Calculated properties

Task: estimate the HSE06 result for the H interstitial at SiO2/4H-SiC interfaces on the two polar faces (1.5 Å into the amorphous SiO2 from interface 2, the C face, (000-1), of 4H-SiC against SiO2, bonded to 2 O at charge +1, bonded to 1 O at charge -1) (remark: one site in one model; includes a wider rearrangement of the stack; the H stays a proton, with its electrons on the stack's own atoms; not converged with the cell's size; its depth differs with its charge; this method missed its lab check).
Answer: effective correlation energy U_eff at charge state 0 -0.85 eV